Computed values

Formula & Symmetry & Functional & C_abs/V of a small sphere in water (400–700 nm) [μm²/μm³] & C_abs/V of a small sphere in water (700–1350 nm) [μm²/μm³] \\
\hline
Zn4AgTi & P4/mmm & r²SCAN & 11 & 5.1 \\
Os2BaP2 & I4/mmm & r²SCAN & 17 & 5.2 \\
Al6Ag6Ca & Immm & r²SCAN & 13 & 3.5 \\
IrRuSrAs2 & I-4m2 & r²SCAN & 16 & 5.3 \\
Sr2Ni4SnAs3 & P-4m2 & r²SCAN & 25 & 8.3 \\
AuScAs2 & P4/nmm & r²SCAN & 14 & 4.7 \\
In4Y3Sr & P4/mmm & r²SCAN & 15 & 4.4 \\
ScCa2S3 & P-3m1 & r²SCAN & 7.5 & 24 \\
LaRhAs2 & Cmcm & r²SCAN & 16 & 7.2 \\
AlPdLa & Pbcm & r²SCAN & 21 & 4.9 \\
Al3CuNi2Zr3 & P-62m & r²SCAN & 13 & 3.8 \\
Bi2NbHf6 & P-62m & r²SCAN & 12 & 4.3 \\